{"formula": "amorphous InGaZnO4 (a-InGaZnO4)", "case": "O vacancy holding one H (charge 0; as H on metal; the missing O was bonded to 3 In and 1 Zn; nearest metals In at 2.1 Å, Zn at 2.3 Å, In at 2.5 Å, In at 2.8 Å and Ga at 3.0 Å)", "xc": "HSE06 on r2SCAN geometries", "remark": "not checked against measurements; a learned potential made the glass; this form is never the stable one in HSE06", "root-mean-square width of the entire electron spin resonance spectrum arising from indium, gallium and hydrogen hyperfine interactions [mT]": 698.5, "second-moment width √M2 of the full In, Ga and H ESR hyperfine envelope omitting the nucleus with the largest share of M2 [mT]": 14.1, "fractional spin participation ratio in a supercell of approximately 170 atoms": 0.025}
{"formula": "non-crystalline Ga-Zn oxide of metal composition Ga:Zn = 2:1", "case": "O vacancy (charge +1; the missing O was bonded to 2 Ga and 1 Zn; nearest metals Ga at 1.9 Å, Zn at 2.0 Å, Ga at 2.2 Å, Ga at 3.2 Å and Ga at 3.5 Å)", "xc": "r²SCAN", "remark": "not checked against measurements; a learned potential made the glass; this form is never the stable one in HSE06", "root-mean-square width of the entire electron spin resonance spectrum arising from indium, gallium and hydrogen hyperfine interactions [mT]": 109.9, "second-moment width √M2 of the full In, Ga and H ESR hyperfine envelope omitting the nucleus with the largest share of M2 [mT]": 2.9, "fractional spin participation ratio in a supercell of approximately 170 atoms": 0.029}
{"formula": "non-crystalline In-Ga oxide of metal composition In:Ga = 1:2", "case": "O vacancy holding one H (charge 0; with one electron trapped on metals)", "xc": "HSE06 on r2SCAN geometries", "remark": "not checked against measurements; a learned potential made the glass; such forms are almost never the stable ones; some sites may ionize in a larger cell", "mean overall electron spin resonance rms line width due to In, Ga and H hyperfine structure across 7 sites [mT]": 458.7, "minimum standard deviation of the full EPR spectrum due to In, Ga and H hyperfine coupling among 7 sites [mT]": 153.5, "maximum standard deviation of the full EPR spectrum due to In, Ga and H hyperfine coupling among 7 sites [mT]": 937.1, "1σ variation in the total rms hyperfine broadening of the ESR spectrum by In, Ga and H nuclei over 7 sites [mT]": 345.9}
{"formula": "amorphous In-Ga-Zn oxide (In:Ga:Zn = 1:3:2)", "case": "O vacancy holding one H (charge 0; as H on metal; the missing O was bonded to 1 In, 1 Ga and 1 Zn; nearest metals Zn at 1.8 Å, Ga at 1.8 Å, In at 2.5 Å, Ga at 3.1 Å and Zn at 3.2 Å)", "xc": "r²SCAN", "remark": "not checked against measurements; a learned potential made the glass; this form is never the stable one in HSE06", "root-mean-square width of the entire electron spin resonance spectrum arising from indium, gallium and hydrogen hyperfine interactions [mT]": 113.1, "second-moment width √M2 of the full In, Ga and H ESR hyperfine envelope omitting the nucleus with the largest share of M2 [mT]": 14.5, "fractional spin participation ratio in a supercell of approximately 170 atoms": 0.032}
{"formula": "amorphous 1:3:6 indium-gallium-zinc oxide", "case": "O vacancy (charge +1; the missing O was bonded to 1 In, 1 Ga and 2 Zn; nearest metals Ga at 1.8 Å, In at 2.0 Å, Zn at 2.1 Å, Zn at 2.1 Å and Zn at 3.5 Å)", "xc": "r²SCAN", "remark": "not checked against measurements; a learned potential made the glass; this form is never the stable one in HSE06", "root-mean-square width of the entire electron spin resonance spectrum arising from indium, gallium and hydrogen hyperfine interactions [mT]": 78.7, "second-moment width √M2 of the full In, Ga and H ESR hyperfine envelope omitting the nucleus with the largest share of M2 [mT]": 29.3, "fractional spin participation ratio in a supercell of approximately 150 atoms": 0.047}
{"formula": "amorphous 1:1:4 indium-gallium-zinc oxide", "case": "O vacancy (charge +1; the missing O was bonded to 1 Ga and 3 Zn; nearest metals Ga at 1.7 Å, Zn at 1.7 Å, Zn at 2.2 Å, Zn at 2.6 Å and Zn at 2.9 Å)", "xc": "HSE06 on r2SCAN geometries", "remark": "not checked against measurements; a learned potential made the glass; this form is never the stable one in HSE06", "root-mean-square width of the entire electron spin resonance spectrum arising from indium, gallium and hydrogen hyperfine interactions [mT]": 98.8, "second-moment width √M2 of the full In, Ga and H ESR hyperfine envelope omitting the nucleus with the largest share of M2 [mT]": 4.6, "fractional spin participation ratio in a supercell of approximately 160 atoms": 0.035}
{"formula": "amorphous In-Zn oxide (In:Zn = 1:1)", "case": "O vacancy (charge +1; the missing O was bonded to 1 In and 2 Zn; nearest metals Zn at 1.7 Å, Zn at 2.0 Å, In at 2.4 Å, In at 3.4 Å and Zn at 3.6 Å)", "xc": "LAK on r2SCAN geometries", "remark": "not checked against measurements; a learned potential made the glass; the structure isn't a minimum in HSE06; it may ionize in a larger cell; this form is never the stable one in HSE06", "root-mean-square width of the entire electron spin resonance spectrum arising from indium, gallium and hydrogen hyperfine interactions [mT]": 13.5, "second-moment width √M2 of the full In, Ga and H ESR hyperfine envelope omitting the nucleus with the largest share of M2 [mT]": 9.2, "fractional spin participation ratio in a supercell of approximately 160 atoms": 0.052}
{"formula": "amorphous 2:1:2 indium-gallium-zinc oxide", "case": "O vacancy holding one H (charge 0; as H on metal; the missing O was bonded to 2 In and 1 Zn; nearest metals Zn at 1.8 Å, In at 2.1 Å, In at 2.4 Å, Zn at 2.9 Å and Ga at 3.6 Å)", "xc": "r²SCAN", "remark": "not checked against measurements; a learned potential made the glass; this form is never the stable one in HSE06", "root-mean-square width of the entire electron spin resonance spectrum arising from indium, gallium and hydrogen hyperfine interactions [mT]": 301.9, "second-moment width √M2 of the full In, Ga and H ESR hyperfine envelope omitting the nucleus with the largest share of M2 [mT]": 6.7, "fractional spin participation ratio in a supercell of approximately 160 atoms": 0.042}
{"formula": "non-crystalline In-Ga oxide of metal composition In:Ga = 1:5", "case": "O vacancy (charge +1; the missing O was bonded to 3 Ga; nearest metals Ga at 1.8 Å, Ga at 1.8 Å, Ga at 2.0 Å, Ga at 3.3 Å and Ga at 3.5 Å)", "xc": "LAK on r2SCAN geometries", "remark": "not checked against measurements; a learned potential made the glass; this form is never the stable one in HSE06", "root-mean-square width of the entire electron spin resonance spectrum arising from indium, gallium and hydrogen hyperfine interactions [mT]": 91.1, "second-moment width √M2 of the full In, Ga and H ESR hyperfine envelope omitting the nucleus with the largest share of M2 [mT]": 10.2, "fractional spin participation ratio in a supercell of approximately 180 atoms": 0.034}
{"formula": "amorphous 1:4:1 indium-gallium-zinc oxide", "case": "O vacancy (charge +1; the missing O was bonded to 1 In and 2 Ga; nearest metals Ga at 1.7 Å, In at 2.2 Å, Ga at 2.7 Å, In at 3.4 Å and Ga at 3.4 Å)", "xc": "LAK on r2SCAN geometries", "remark": "not checked against measurements; a learned potential made the glass; this form is never the stable one in HSE06", "root-mean-square width of the entire electron spin resonance spectrum arising from indium, gallium and hydrogen hyperfine interactions [mT]": 115.8, "second-moment width √M2 of the full In, Ga and H ESR hyperfine envelope omitting the nucleus with the largest share of M2 [mT]": 60.6, "fractional spin participation ratio in a supercell of approximately 170 atoms": 0.038}
{"formula": "amorphous In-Zn oxide (In:Zn = 2:1)", "case": "O vacancy holding one H (charge 0; as H on metal; the missing O was bonded to 4 In; nearest metals In at 2.0 Å, In at 2.2 Å, In at 2.2 Å, In at 2.7 Å and Zn at 3.6 Å)", "xc": "r²SCAN", "remark": "not checked against measurements; a learned potential made the glass; it may ionize in a larger cell; this form is never the stable one in HSE06", "root-mean-square width of the entire electron spin resonance spectrum arising from indium, gallium and hydrogen hyperfine interactions [mT]": 242.0, "second-moment width √M2 of the full In, Ga and H ESR hyperfine envelope omitting the nucleus with the largest share of M2 [mT]": 123.5, "fractional spin participation ratio in a supercell of approximately 170 atoms": 0.073}
{"formula": "non-crystalline In-Zn oxide of metal composition In:Zn = 1:5", "case": "interstitial H (charge 0; as H on metal; nearest metals Zn at 1.7 Å, Zn at 1.7 Å, Zn at 2.4 Å, Zn at 2.5 Å and Zn at 2.9 Å)", "xc": "HSE06 on r2SCAN geometries", "remark": "not checked against measurements; a learned potential made the glass; the structure isn't a minimum in HSE06; this form is never the stable one in HSE06", "root-mean-square width of the entire electron spin resonance spectrum arising from indium, gallium and hydrogen hyperfine interactions [mT]": 14.6, "second-moment width √M2 of the full In, Ga and H ESR hyperfine envelope omitting the nucleus with the largest share of M2 [mT]": 4.7, "fractional spin participation ratio in a supercell of approximately 150 atoms": 0.054}
{"formula": "non-crystalline In-Ga oxide of metal composition In:Ga = 2:1", "case": "O vacancy holding one H (charge 0; as H on metal; the missing O was bonded to 2 In and 1 Ga; nearest metals In at 1.9 Å, In at 2.0 Å, Ga at 2.7 Å, In at 3.4 Å and In at 3.6 Å)", "xc": "LAK on r2SCAN geometries", "remark": "not checked against measurements; a learned potential made the glass; it may ionize in a larger cell; this form is never the stable one in HSE06", "root-mean-square width of the entire electron spin resonance spectrum arising from indium, gallium and hydrogen hyperfine interactions [mT]": 97.0, "second-moment width √M2 of the full In, Ga and H ESR hyperfine envelope omitting the nucleus with the largest share of M2 [mT]": 24.1, "fractional spin participation ratio in a supercell of approximately 180 atoms": 0.032}
{"formula": "amorphous 2:1:1 indium-gallium-zinc oxide", "case": "O vacancy (charge +1; the missing O was bonded to 3 In and 1 Zn; nearest metals Zn at 1.9 Å, In at 2.0 Å, In at 2.4 Å, In at 2.7 Å and Zn at 3.5 Å)", "xc": "HSE06 on r2SCAN geometries", "remark": "not checked against measurements; a learned potential made the glass; this form is never the stable one in HSE06", "root-mean-square width of the entire electron spin resonance spectrum arising from indium, gallium and hydrogen hyperfine interactions [mT]": 233.2, "second-moment width √M2 of the full In, Ga and H ESR hyperfine envelope omitting the nucleus with the largest share of M2 [mT]": 13.5, "fractional spin participation ratio in a supercell of approximately 170 atoms": 0.050}
{"formula": "amorphous 1:2:1 indium-gallium-zinc oxide", "case": "O vacancy (charge +1; the missing O was bonded to 1 In, 2 Ga and 1 Zn; nearest metals Ga at 1.8 Å, Zn at 2.3 Å, Ga at 2.4 Å, In at 2.5 Å and Ga at 3.6 Å)", "xc": "HSE06 on r2SCAN geometries", "remark": "not checked against measurements; a learned potential made the glass; this form is never the stable one in HSE06", "root-mean-square width of the entire electron spin resonance spectrum arising from indium, gallium and hydrogen hyperfine interactions [mT]": 83.5, "second-moment width √M2 of the full In, Ga and H ESR hyperfine envelope omitting the nucleus with the largest share of M2 [mT]": 10.6, "fractional spin participation ratio in a supercell of approximately 170 atoms": 0.030}
{"formula": "non-crystalline Ga-Zn oxide of metal composition Ga:Zn = 1:1", "case": "O vacancy (charge +1; the missing O was bonded to 2 Ga and 1 Zn; nearest metals Ga at 1.8 Å, Ga at 1.9 Å, Zn at 2.6 Å, Ga at 3.5 Å and Ga at 3.8 Å)", "xc": "HSE06 on r2SCAN geometries", "remark": "not checked against measurements; a learned potential made the glass; this form is never the stable one in HSE06", "root-mean-square width of the entire electron spin resonance spectrum arising from indium, gallium and hydrogen hyperfine interactions [mT]": 56.3, "second-moment width √M2 of the full In, Ga and H ESR hyperfine envelope omitting the nucleus with the largest share of M2 [mT]": 26.5, "fractional spin participation ratio in a supercell of approximately 160 atoms": 0.043}
{"formula": "non-crystalline Ga-Zn oxide of metal composition Ga:Zn = 1:5", "case": "O vacancy (charge +1; the missing O was bonded to 1 Ga and 2 Zn; nearest metals Ga at 1.7 Å, Zn at 1.9 Å, Zn at 2.0 Å, Ga at 3.1 Å and Zn at 3.2 Å)", "xc": "HSE06 on r2SCAN geometries", "remark": "not checked against measurements; a learned potential made the glass; this form is never the stable one in HSE06", "root-mean-square width of the entire electron spin resonance spectrum arising from indium, gallium and hydrogen hyperfine interactions [mT]": 56.8, "second-moment width √M2 of the full In, Ga and H ESR hyperfine envelope omitting the nucleus with the largest share of M2 [mT]": 0.3, "fractional spin participation ratio in a supercell of approximately 150 atoms": 0.051}
{"formula": "amorphous 5:1:6 indium-gallium-zinc oxide", "case": "O vacancy (charge +1; the missing O was bonded to 1 In and 2 Zn; nearest metals Zn at 1.9 Å, Zn at 1.9 Å, In at 2.3 Å, Zn at 2.8 Å and Zn at 3.1 Å)", "xc": "LAK on r2SCAN geometries", "remark": "not checked against measurements; a learned potential made the glass; it may ionize in a larger cell; this form is never the stable one in HSE06", "root-mean-square width of the entire electron spin resonance spectrum arising from indium, gallium and hydrogen hyperfine interactions [mT]": 22.4, "second-moment width √M2 of the full In, Ga and H ESR hyperfine envelope omitting the nucleus with the largest share of M2 [mT]": 16.8, "fractional spin participation ratio in a supercell of approximately 160 atoms": 0.083}
{"formula": "amorphous Ga2O3 (a-Ga2O3)", "case": "O vacancy holding one H (charge 0; as H on metal; the missing O was bonded to 3 Ga; nearest metals Ga at 1.2 Å, Ga at 1.8 Å, Ga at 2.5 Å, Ga at 3.1 Å and Ga at 3.2 Å)", "xc": "LAK on r2SCAN geometries", "remark": "not checked against measurements; a learned potential made the glass; this form is never the stable one in HSE06", "root-mean-square width of the entire electron spin resonance spectrum arising from indium, gallium and hydrogen hyperfine interactions [mT]": 97.0, "second-moment width √M2 of the full In, Ga and H ESR hyperfine envelope omitting the nucleus with the largest share of M2 [mT]": 14.5, "fractional spin participation ratio in a supercell of approximately 180 atoms": 0.034}
{"formula": "non-crystalline Ga-Zn oxide of metal composition Ga:Zn = 1:2", "case": "O vacancy holding one H (charge 0; as H on metal; the missing O was bonded to 1 Ga and 3 Zn; nearest metals Ga at 2.0 Å, Zn at 2.0 Å, Zn at 2.3 Å, Zn at 2.6 Å and Ga at 3.5 Å)", "xc": "LAK on r2SCAN geometries", "remark": "not checked against measurements; a learned potential made the glass; this form is never the stable one in HSE06", "root-mean-square width of the entire electron spin resonance spectrum arising from indium, gallium and hydrogen hyperfine interactions [mT]": 131.1, "second-moment width √M2 of the full In, Ga and H ESR hyperfine envelope omitting the nucleus with the largest share of M2 [mT]": 2.0, "fractional spin participation ratio in a supercell of approximately 160 atoms": 0.027}
{"formula": "amorphous Ga-Zn oxide (Ga:Zn = 5:1)", "case": "O vacancy holding two H (charge +1; as H2; the missing O was bonded to 3 Ga; nearest metals Ga at 1.7 Å, Ga at 2.6 Å, Ga at 2.8 Å, Ga at 2.9 Å and Ga at 3.4 Å)", "xc": "r²SCAN", "remark": "not checked against measurements; a learned potential made the glass; this form is never the stable one in HSE06", "root-mean-square width of the entire electron spin resonance spectrum arising from indium, gallium and hydrogen hyperfine interactions [mT]": 161.5, "second-moment width √M2 of the full In, Ga and H ESR hyperfine envelope omitting the nucleus with the largest share of M2 [mT]": 4.7, "fractional spin participation ratio in a supercell of approximately 170 atoms": 0.018}
{"formula": "amorphous 3:1:1 indium-gallium-zinc oxide", "case": "O vacancy (charge +1; the missing O was bonded to 2 In and 1 Zn; nearest metals In at 1.5 Å, In at 2.5 Å, Zn at 2.7 Å, Ga at 3.2 Å and In at 3.5 Å)", "xc": "LAK on r2SCAN geometries", "remark": "not checked against measurements; a learned potential made the glass; this form is never the stable one in HSE06", "root-mean-square width of the entire electron spin resonance spectrum arising from indium, gallium and hydrogen hyperfine interactions [mT]": 698.8, "second-moment width √M2 of the full In, Ga and H ESR hyperfine envelope omitting the nucleus with the largest share of M2 [mT]": 12.5, "fractional spin participation ratio in a supercell of approximately 170 atoms": 0.027}